Formula; Symmetry; System; Functional; Result
Cu₂Mg(PO₄)₂; P1, #1; -; r2SCAN+U; E_form -2.16 eV atom⁻¹
ZnSe₂; P4̄2₁m, #113; light: sun, lifetime: 1, gap: HSE06, bands: semilocal; a photovoltaic cell's simulation (drift-diffusion, with HSE06's gap and AMSET on r2SCAN's bands); "photovoltaic efficiency η in sunlight 6.89 %; Voc under sunlight 1.13 V; Jsc/Pin under sunlight 73 mA/W; solar cell fill factor in sunlight 83 %"
alacránite (As₈S₉); -; (1 0 2̄) surface plane; r2SCAN+rVV10; surface energy γ 0.21 J m⁻²
La₂TcN₃; Immm, #71; -; r2SCAN; K0 161 GPa